{"compound": "one hydrogen atom at an oxygen vacancy site in amorphous InGaZnO₄ with a low density of 5.24 g/cm³", "system": "site mean, E_F set to the CBM, μ values = ½E(O₂) and ½E(H₂)", "method": "HISS", "remark": "a learned potential made the glass; not checked against measurements; some of its traps are shallow in r2SCAN, and may ionise in a larger cell", "formation energy at charge -1 [eV]": 4.30}
{"compound": "methylated a-SiO₂ slab modeling SiOCH, bearing 2.8 Si-CH₃ groups and 1.4 OH groups per nm²", "system": "reaction O-[C3H9Si]* + Ru(EtCp)2 → O-Ru(EtCp)* + [C3H9Si]EtCp (Ru(EtCp)2 = bis(ethylcyclopentadienyl)ruthenium) at a full inhibitor layer of (dimethylamino)trimethylsilane (bound by SiMe3(NMe2) + H* → SiC3H9* + C2H7N; 0.7 per nm²), surface cell area 1.45 nm², p = 10 Pa", "method": "transition-state theory on r2SCAN+rVV10", "remark": "not checked against measurements; a higher saddle may lie on the way; from a constrained structure, not a true saddle; one patch of a glass that a learned potential made; the slab may have a lower form; with estimated vibrations", "log10(A / s⁻¹) for the reaction from the adsorbed state at 250 °C": 13.2, "log10 of the surface reaction rate constant relative to the adsorbed state, k in s⁻¹, T = 250 °C": -22.7}
{"compound": "Ge-H bond scission by H₃PO₄ in GeH(GeH₃)₂-H (a Ge model cluster) in water", "system": "microsolvated by 3 additional H2O, c(etchant) = 1 mol/L, direct path without an adduct", "method": "LC-ωPBE-D3(BJ)/SMD//B3LYP-D4", "remark": "this method missed its lab check; the change with temperature is unreliable; ωB97M-V's barriers for Ge and SiGe are far above those from measured etch rates", "log10 k (Eyring, per bond, k in s⁻¹, 80 °C, 1 M etchant)": -11.0, "log10 k (Eyring, per bond, k in s⁻¹, 160 °C, 1 M etchant)": -8.4}
{"compound": "H₃PO₄-assisted hydrolysis of the Si–N bond of Si(OH)₂-NH in the Si(OH)₂NH(SiH₂NH)₃ ring (a silicon nitride cluster model) in aqueous solution", "system": "1 M etchant, 3 more waters treated explicitly, associative channel, distinct from the lowest-lying path found", "method": "r2SCAN-D4/SMD//B3LYP-D4", "remark": "this method missed its lab check; ωB97M-V's Si-N barriers are far below those from measured etch rates", "free energy of activation ΔG_act (25 °C, max. rise from reactants or any prior minimum) [kJ/mol]": 47.6}
{"compound": "amorphous indium zinc oxide (In:Zn = 1:3 in atomic ratio) with interstitial oxygen", "system": "at a site where it rests at charge 0 as a peroxide ion, with O bonded to Zn at 2.07 Å, In at 2.28 Å, In at 2.41 Å, and O bonded to Zn at 2.05 Å, Zn at 2.10 Å, In at 2.22 Å", "method": "HSE06", "remark": "a learned potential made the glass; not checked against measurements, and a related check on crystals missed; the RPA puts such levels lower in energy; one site in one model; includes a lasting rearrangement of the glass", "trap depth E_c − E_t (2-/0) [eV]": 0.69}
{"compound": "isolated neutral O–Ir diatomic system", "system": "energies in the center-of-mass system, collision at zero impact parameter, lowest state found", "method": "scalar-relativistic Hartree-Fock", "remark": "not checked against measurements", "closest-approach distance at 300 eV [Å]": 0.684, "closest-approach distance at 1000 eV [Å]": 0.4862, "closest-approach distance at 3000 eV [Å]": 0.3298}
{"compound": "reaction 3 Rh(acac)(CO)2(g) + 4 SiH3N(CH3)2(g) → Rh3Si4(s) + 4 CH3NCH2(g) + 3 CH3CCH(g) + 3 CH2CO(g) + 6 CO(g) + 13/2 H2(g) + 3 H2O(g)", "system": "acac: acetylacetonate", "method": "ωB97M(2) with measured sublimation enthalpies and rev-vdW-DF2's formation energy of the solid", "remark": "the same calculation in ωB97M-V missed its lab check", "enthalpy change of the reaction at 298 K [eV]": 10.71}
{"compound": "perovskite modification of SrTiO₃", "system": "(111) film clamped to the lattice of SrIrO3, space group Cc, pseudocubic axes a ≤ b ≤ c", "method": "PBEsol on r2SCAN+rVV10 geometries", "remark": "not checked against measurements", "site-averaged aa component of the O Born effective charge tensor [e]": -3.14, "mean Born effective charge Z*_bb of O [e]": -3.16, "mean oxygen Born dynamical charge along c [e]": -3.16}
{"compound": "single Mo_Ir defect on a site 2.2 Å under the stepped (211) surface of Ir", "method": "rev-vdW-DF2", "Δz of Mo from the topmost clean-surface atoms (positive outward) [Å]": -2.17, "Mo offset from the lattice site [Å]": 0.08, "Mo–Ir nearest-neighbour distance [Å]": 2.57, "Bader charge of the molybdenum atom [e]": 1.12, "maximum relaxation distance of any host atom [Å]": 0.04}
{"compound": "amorphous Si₃N₄ film surface with NH₂ and NH site densities of 4.3 and 4.3 nm⁻², respectively", "system": "reaction N-H* + HfCl4 → N-HfCl3* + HCl at a full inhibitor layer of butyltrihydroxysilane (bound by Si(nBu)(OH)3 + NH2* → SiC4H11O3* + NH3; 3.4 per nm²), less one molecule per cell,, 1.16 nm² surface unit cell", "method": "ωB97M-V//r2SCAN+rVV10", "remark": "not checked against measurements; an unconfirmed saddle; its edge-sharing tetrahedra may be unusually reactive; one patch of a glass that a learned potential made; the reference layer relaxed to a lower form; the slab has a lower form", "ΔE‡ relative to the separated reactants [eV]": -0.17, "E_a from the adsorbed state [eV]": 1.78, "increase in TS energy caused by the inhibitor, relative to the uninhibited surface, each at its best site [eV]": 1.16}
{"compound": "bare Al(111) facet", "system": "reaction MoO2Cl2 → MoOCl2* + O* (dissociative adsorption), surface cell area 1.10 nm²", "method": "r2SCAN+rVV10", "remark": "this method missed its lab check on barriers; a barrierless path may exist; a higher saddle may lie on the way; a lower path may exist; a structure isn't fully relaxed; other bonds change too; the saddle covers only a later part of the step", "reaction barrier referenced to the starting point of the path [eV]": 0.08}
{"compound": "B19 MoRh", "space_group": "Pmma", "system": "relaxed using the r2SCAN functional, b the shortest axis and c the longest", "method": "r2SCAN + spin-orbit coupling", "remark": "the lattice has imaginary phonons at 295 K in one or more functionals", "⟨v_F⟩ [×10⁵ m/s]": 6.23}
{"compound": "wurtzite CoO(0001) with 5.7 bridging OH per nm² (a model of cobalt's native oxide)", "system": "reaction BuSH → SBu* + H* (by S-H scission; BuSH = butanethiol), 1.40 nm² cell, gas at 10 Pa", "method": "transition-state theory on r2SCAN+rVV10", "remark": "this method missed its lab check on sticking probabilities; a lower path may exist; an unconfirmed saddle; includes a rearrangement of the surface; the product can fall back, so it assumes a further step that takes 1 s; with estimated vibrations", "log10(net TOF / s⁻¹) at 150 °C, without competing reactions": 4.4, "log10(net TOF / s⁻¹) at 250 °C, without competing reactions": 1.6, "log10(net TOF / s⁻¹) at 350 °C, without competing reactions": -0.9, "log10(net TOF / s⁻¹) at 450 °C, without competing reactions": -2.7}
{"compound": "the gas-phase dissociation Zr(CH2tBu)Cl3 → ZrCl3 + CH2tBu", "method": "ωB97M-V//ωB97X-D3(BJ)", "remark": "not checked against measurements", "0 K bond dissociation energy [eV]": 2.90}
{"compound": "orthorhombic zirconium disilicide", "space_group": "Cmcm", "system": "Zr-on-Si antisite, 4c Si position, closest atom Si at 2.60 Å", "method": "r2SCAN + dilute-defect thermodynamics", "remark": "not checked against measurements", "effective defect formation energy in the stoichiometric compound at low temperature [eV]": 4.94}
{"compound": "the reaction Mo(N(CH3)2)4(NH)* → Mo(N(CH3)2)4* + NH* on Mo/N-terminated β-Mo2N(001)", "method": "optB88-vdW//rev-vdW-DF2", "remark": "the same calculation in rev-vdW-DF2 missed its lab check", "activation energy from the adsorbed reactant [eV]": 1.16}
{"compound": "gas-phase reaction YCl3(PMe3) → YCl3 + PMe3", "method": "CCSD(T)//PBE0-D3(BJ)", "remark": "not checked against measurements", "reaction enthalpy for bond cleavage at 298 K [kJ/mol]": 140.2}
{"compound": "V_O defect in amorphous In-Ga-Zn oxide, In/Ga/Zn = 2/1/3", "system": "independent structural model 5 with 162 atoms", "method": "HSE06 (relaxed in HSE06)", "remark": "a learned potential made the glass; not checked against measurements; the RPA puts such levels lower in energy", "defect level +2/0 below E_C (positive = below the CBM), with each charge state at its minimum-energy site [eV]": -0.27}
{"compound": "an O vacancy near the interface of amorphous Al2O3 on amorphous InGaZnO4", "system": "3.2 Å into the amorphous Al2O3 from interface 1, at a site bonded to 4 Al", "method": "HSE06", "remark": "one site in one model; one charge is only metastable; the defect moves or rebonds away from this site; a lower structure may be missing; this method missed its lab check; includes rebonding", "ε_vert(+1→+2) − E_VBM(a-InGaZnO₄) [eV]": 1.86, "ΔQ (+2/+1) [amu^½ Å]": 11.6}
{"compound": "amorphous In-Zn oxide (In:Zn = 2:1)", "system": "In atom (bonded to 5 O at 2.06 to 2.24 Å), defect-free, quenched sample 2", "method": "r2SCAN with semicore states", "remark": "such values missed their lab check, which had only other elements; a learned potential made the glass", "¹¹⁵In C_Q [MHz]": -86}
{"compound": "ring fragment cyclo[CH(SiH₃)CHCHCHCH] bound to the Si-terminated (111) surface of C54-type TiSi₂", "method": "rev-vdW-DF2", "remark": "some starts fell apart, so it may be short-lived", "minimum Si-Si bond length between adsorbate and surface [Å]": 2.85, "shortest Si-Ti distance (adsorbate Si, surface Ti) [Å]": 2.92, "shortest H-Ti distance (adsorbate H, surface Ti) [Å]": 1.89, "maximum Si-H bond length within the adsorbate [Å]": 1.61, "d(Si–C) in the adsorbate [Å]": 1.94, "longest C–C bond in the adsorbed species [Å]": 1.49}
{"compound": "aqueous conversion of [La(C2H4O7P2)(H2O)5]⁻ (distorted dodecahedral, singlet, ligand bound by 3 phosphoryl O, protonated at alcohol O) to [La(C2H5O7P2)(OH)(H2O)6]⁻ (capped square antiprismatic, singlet, ligand bound by 2 phosphoryl O, protonated at alcohol O and phosphoryl O)", "system": "balanced by liquid water; ligand, in any protonation state: 1-hydroxyethane-1,1-diphosphonate", "method": "ωB97M-V/SMD//B3LYP-D4 with no outer waters", "remark": "not checked against measurements", "standard Gibbs energy change at 25 °C [kJ/mol]": 29.1}
{"compound": "gaseous ZnCl2", "system": "10 Pa diluted in 100 Pa N₂", "method": "unimolecular rate theory on r2SCAN-D4//PBE0-D3(BJ)", "remark": "the same calculation in ωB97M-V missed its lab check on main-group rates", "upper bound on the total one-step unimolecular decomposition rate constant, as log10(k/s⁻¹), at 100 °C": -47.6, "upper bound on the total one-step unimolecular decomposition rate constant, as log10(k/s⁻¹), at 200 °C": -35.3, "upper bound on the total one-step unimolecular decomposition rate constant, as log10(k/s⁻¹), at 300 °C": -27.3, "upper bound on the total one-step unimolecular decomposition rate constant, as log10(k/s⁻¹), at 400 °C": -21.7}
{"compound": "N dangling bond (backed by two Si) near the interface of Si₃N₄ on Si(001)", "system": "0.1 Å into the Si from interface 2, total charge +1, reaction: N-H → bare N + H in a nearby bond", "method": "r2SCAN + transition-state theory with a kT/h prefactor", "remark": "one path at one site in one model; the products have a lower arrangement; a carrier stays in the bands, so the reacting atoms have another charge; not checked against measurements", "log10 k_r (s⁻¹, ZPE-corrected, T = 125 °C)": 8.8, "log10 k_r (s⁻¹, ZPE-corrected, T = 400 °C)": 10.7}